DFT results

| formula | system | method | remark | electronic energy of the product complex relative to the separated reactants [kJ/mol] |
|---|---|---|---|---|
| Ge-Ge bond cleavage by HF in the germanium cluster model Ge(GeH3)(OH)F-GeH3 in water | extra explicit waters: 3, etchant: 1 M, mechanism: associative | ωB97M-V/SMD//B3LYP-D4 | this method missed its lab check | -49.0 |